[r²SCAN] MnPt6Zr (space group P4/mmm): V/N = 16 Å³/atom